Calculated properties

Formula & Space group & Method & Result \\
\hline
C$_{7}$H$_{9}$BrClNO$_{4}$ & P$\bar{1}$, no. 2 & r2SCAN+rVV10 & formation energy from the elements -0.15 eV atom⁻¹ \\
AgSbP$_{2}$S$_{6}$ & P$\bar{1}$, no. 2 & r2SCAN+rVV10 & S 3p PDOS per atom integrated over occupied states 4.5; occupied S 3p band center relative to the valence band maximum -2.99 eV \\